Computed values

| Crystal | Space group | System | Theory | Surface energy [J/m2] |
|---|---|---|---|---|
| Ca3Sc4O9 | C2/m | (203) surface | r2SCAN meta-GGA | 1.35 |